Simulation summary

aluminum nitride, (N(i) + Sc(Al)) complex, charge -1, atom: N with 1 N at 1.49 Å, 2 Al at 1.76 to 1.88 Å and 1 Sc at 2.05 Å, part of the defect / r2SCAN ΔSCF (remark: such values missed their lab check) / N 1s core-level shift (CLS) referenced to the ideal bulk crystal: -0.80 eV / N 1s initial-state CLS vs. defect-free bulk: -0.72 eV / final-state term of the N 1s CLS (referenced to the defect-free bulk): -0.08 eV
hydroxylated (-111) surface of monoclinic HfO2 with 2.3 terminal and 2.3 bridging OH groups per nm², N atom (in C7H12NOZr; bonded to 2 C and Zr, and to Hf of the surface) of the adsorbed product of the step O-Zr(C5H5)(NMe2)2* + H2O → O-Zr(C5H5)(NMe2)(OH)* + HNMe2 (earlier: ZrCp(NMe2)3 binds at O-H and loses NMe2 as HNMe2), areal coverage of 0.76 per square nanometer / PBEsol ΔSCF on r2SCAN+rVV10 geometries (remark: not checked against measurements; the product may have lower forms) / N 1s chemical shift relative to N bonded to 2 C and Zr in gaseous cyclopentadienyltris(dimethylamido)zirconium, averaged over 3 such atoms: 0.24 eV